Ba$_3$SrTa$_2$O$_9$ (#194), (10-10) in-plane biaxial strain of -2.4% | r²SCAN | calculated lowest direct bandgap 4.338 eV
BiAlO$_3$ (#160), (0001) in-plane biaxial strain of -1.5% | r²SCAN | electron effective mass m* 0.31 m0
Ga6Al2TeSe7 (P3m1) | r²SCAN | hole effective mass (harmonic mean over directions) 0.282 m0
Sr$_2$ZrRuO$_6$ (#123), under uniaxial strain of -1.5% in the [001] direction | GGA-PBEsol | D(E) averaged from about 0.2 eV below to about 0.2 eV above E$_F$ 0.411 states/eV per atom | electron spin polarization in an energy window around E$_F$ -2.01 % | uniaxial stress (+ tensile, − compressive) -4.459 GPa
NaCuAs (P63/mmc) | GGA-PBE (remark: without LO-TO splitting) | ω$_{max}$(Γ) 253 1/cm
Fe$_6$PtCo (#123), (110) in-plane biaxial strain of -1.5% | MACE-MPA-0 (machine-learned potential) | volume per atom 12.3 Å^3/atom
In$_2$SeS, 2D slab | GGA-PBEsol | mean in-plane stiffness (2D Young's modulus) 53.97 N/m
Ag$_2$Ga$_3$ (#164) | GGA-PBE | heat of formation 0.05 eV atom⁻¹
La$_2$Pd$_4$Ga$_3$Al$_3$ (#191), (10-10) in-plane biaxial strain of -1% | GGA-PBEsol | volume per atom 17.9 Å^3/atom
rock-salt PbSe (Fm-3m), +1% biaxial strain in the (111) plane | GGA-PBE | electron effective mass m* 0.14 m0; vs experiment: unstrained PbSe (NaCl type, Fm-3m): electron mass 0.3 m_e (300 K, density-of-states)
WVO$_4$ (#65), spin-polarized, FM | vdW-DF2 | volume per atom 11.5 Å^3/atom
ZrHfO4 (I-4m2), +3% biaxial strain in the (001) plane, other dimensions held | optB88-vdW (remark: doubtful) | hole effective mass (harmonic mean over directions) 1.957 m0